An In atom (with a share of the trapped electrons; neighbours O at 2.16, 2.30, 2.44, 2.47 and 2.56 Å; nearest metal Zn at 2.69 Å; 1.86 Å from the defect) at an O vacancy holding one H (charge -1; as H on metal; the missing O was bonded to 1 In and 2 Zn; nearest metals Zn at 1.8 Å, In at 1.9 Å, Zn at 1.9 Å, In at 3.1 Å and Ga at 3.5 Å) in amorphous mixed oxide of indium, gallium and zinc in the atomic proportions 3:1:2 was studied in DFT (r2SCAN) (remark: not checked against measurements; a learned potential made the glass; it may ionize in a larger cell; metals trap two of the electrons, and in HSE06 such forms are almost never as stable as charge +1; without the cell's charged background, about 0.2 eV higher per unit of positive charge; with the core hole its sign may differ), where its initial-state indium 1s core-electron binding energy minus its mean value in the film without defects equals 0.23 eV and its In 1s binding energy shift without final-state effects, relative to the same atom in the absence of the defect equals 0.32 eV. An In atom (with a share of the trapped electrons; neighbours O at 2.09, 2.22, 2.25, 2.37 and 2.40 Å; nearest metal In at 2.89 Å; 3.95 Å from the defect) at interstitial H (charge -1; as a hydroxyl; nearest metals In at 2.5 Å, In at 2.5 Å, In at 2.6 Å, In at 2.9 Å and In at 2.9 Å) in indium zinc oxide (amorphous, 5 In per 1 Zn) was studied in DFT (r2SCAN) (remark: not checked against measurements; a learned potential made the glass; the structure isn't a minimum in HSE06; it may ionize in a larger cell; metals trap two of the electrons, and in HSE06 such forms are almost never as stable as charge +1; includes a lasting rearrangement of the glass; without the cell's charged background, about 0.2 eV higher per unit of positive charge; with the core hole its sign may differ), where its initial-state indium 1s core-electron binding energy minus its mean value in the film without defects equals 0.43 eV and its In 1s binding energy shift without final-state effects, relative to the same atom in the absence of the defect equals 0.28 eV. Within DFT (r2SCAN), an In atom (bonded to 4 O; to 5 O without the defect; 3.12 Å from the defect) at interstitial H (charge -1; as a hydroxyl; nearest metals Zn at 2.3 Å, In at 2.4 Å, Zn at 2.5 Å, Zn at 2.6 Å and In at 3.1 Å) in amorphous In-Zn oxide (In:Zn = 1:2) (remark: not checked against measurements; a learned potential made the glass; it may ionize in a larger cell; metals trap two of the electrons, and in HSE06 such forms are almost never as stable as charge +1; includes a lasting rearrangement of the glass; without the cell's charged background, about 0.2 eV higher per unit of positive charge; with the core hole its sign may differ) is found to have an initial-state indium 1s core-electron binding energy minus its mean value in the film without defects of 0.16 eV and an In 1s binding energy shift without final-state effects, relative to the same atom in the absence of the defect of 0.15 eV. An In atom (with a share of the trapped electrons; neighbours O at 2.19, 2.22, 2.26 and 2.27 Å; nearest metal In at 2.85 Å; 2.15 Å from the defect) at an O vacancy (charge 0; the missing O was bonded to 3 In and 1 Zn; nearest metals In at 2.0 Å, In at 2.1 Å, In at 2.5 Å, Zn at 2.8 Å and In at 3.0 Å) in indium zinc oxide (amorphous, 2 In per 1 Zn) was studied in DFT (r2SCAN) (remark: not checked against measurements; a learned potential made the glass; it may ionize in a larger cell; with the core hole its sign may differ), where its initial-state indium 1s core-electron binding energy minus its mean value in the film without defects equals 0.60 eV and its In 1s binding energy shift without final-state effects, relative to the same atom in the absence of the defect equals 0.24 eV. An In atom (bonded to 7 O; to 6 O without the defect; 3.46 Å from the defect) at an O vacancy (charge +2; the missing O was bonded to 1 In, 1 Ga and 1 Zn; nearest metals In at 2.2 Å, Ga at 2.5 Å, Zn at 2.7 Å, Zn at 2.7 Å and In at 3.5 Å) in amorphous In-Ga-Zn oxide (In:Ga:Zn = 3:2:1) was studied in DFT (r2SCAN) (remark: not checked against measurements; a learned potential made the glass; without the cell's charged background, about 0.2 eV higher per unit of positive charge; with the core hole its sign may differ), where its initial-state indium 1s core-electron binding energy minus its mean value in the film without defects equals 0.36 eV and its In 1s binding energy shift without final-state effects, relative to the same atom in the absence of the defect equals -0.01 eV. Within DFT (r2SCAN), an In atom (bonded to 6 O; 3.68 Å from the defect) at an O vacancy holding two H (charge 0; as two H on metals; the missing O was bonded to 3 In and 1 Ga; nearest metals Ga at 1.9 Å, In at 2.3 Å, In at 2.4 Å, In at 2.8 Å and Zn at 3.3 Å) in amorphous InGaZnO4 of low density (5.53 g/cm³) (remark: not checked against measurements; a learned potential made the glass; includes a lasting rearrangement of the glass; with the core hole its sign may differ) is found to have an initial-state indium 1s core-electron binding energy minus its mean value in the film without defects of -0.35 eV and an In 1s binding energy shift without final-state effects, relative to the same atom in the absence of the defect of -0.12 eV. Within DFT (r2SCAN), an In atom (with a share of the trapped electrons; neighbours O at 2.15, 2.17, 2.25 and 2.30 Å; nearest metal Ga at 2.76 Å; 2.13 Å from the defect) at an O vacancy with one H 3.9 Å away (charge -1; as H on metal; the missing O was bonded to 2 Ga and 1 Zn; the metals nearest to the vacant site are Ga at 1.3 Å, Ga at 2.1 Å, In at 2.1 Å, Ga at 3.3 Å and Ga at 3.4 Å) in amorphous mixed oxide of indium, gallium and zinc in the atomic proportions 1:2:1 (remark: not checked against measurements; a learned potential made the glass; metals trap two of the electrons, and in HSE06 such forms are almost never as stable as charge +1; without the cell's charged background, about 0.2 eV higher per unit of positive charge; with the core hole its sign may differ) is found to have an initial-state indium 1s core-electron binding energy minus its mean value in the film without defects of 0.14 eV and an In 1s binding energy shift without final-state effects, relative to the same atom in the absence of the defect of -0.19 eV. An In atom (bonded to 4 O; to 6 O without the defect; 2.71 Å from the defect) at an O vacancy holding one H (charge -1; as H on metal; the missing O was bonded to 4 In; nearest metals In at 1.6 Å, In at 2.0 Å, In at 2.3 Å, In at 2.7 Å and In at 3.8 Å) in amorphous mixed oxide of indium, gallium and zinc in the atomic proportions 4:1:1 was studied in DFT (r2SCAN) (remark: not checked against measurements; a learned potential made the glass; it may ionize in a larger cell; metals trap two of the electrons, and in HSE06 such forms are almost never as stable as charge +1; without the cell's charged background, about 0.2 eV higher per unit of positive charge; with the core hole its sign may differ), where its initial-state indium 1s core-electron binding energy minus its mean value in the film without defects equals -0.02 eV and its In 1s binding energy shift without final-state effects, relative to the same atom in the absence of the defect equals 0.29 eV.